{"formula": "potassium calcium yttrium telluride K₃CaY₃Te₇", "sg": "No. 160", "xc": "r2SCAN+rVV10", "formation energy [eV/atom]": -1.66}
{"formula": "SiAs₂Se₅", "sg": "No. 14", "xc": "r2SCAN", "formation energy [eV/atom]": -0.28}
{"formula": "Sn₃GeTe₄", "sg": "No. 6", "xc": "r2SCAN+rVV10", "formation energy [eV/atom]": -0.21}
{"formula": "aluminum fluoride AlF", "sg": "No. 150", "xc": "r2SCAN", "formation energy [eV/atom]": -2.52}